Computed values

formula	case	functional	remark	core-level Mg 2p3/2 binding energy (from the vacuum level of the adsorbate-free surface, calibrated to one measured line) [eV]
clean MgO(100)	surface Mg atom (bonded to 5 O; 2.2 Å below the adsorbate-free surface's top heavy atom) beside intact adsorbed Mo(CO)6, adsorbed at an areal density of 0.71/nm²	r²SCAN ΔSCF on r²SCAN+rVV10 geometries	its lab check passed, but had no case like this; its calibration, in a metal, may not carry over; a bond of the surface opens	53.60